Calculated properties

According to DFT (LDA), AgTeO (space group P1) (remark: doubtful) has a mean electronic relative permittivity of 11.43 and a long-wavelength refractive index (mean over directions) of 3.381. At the GAM level, zirconium germanate (ZrGeO4) (space group Cmmm) (+3% biaxial strain in the (001) plane, other dimensions held) (remark: doubtful) shows a mean electronic relative permittivity of 5.060 and a long-wavelength refractive index (mean over directions) of 2.249.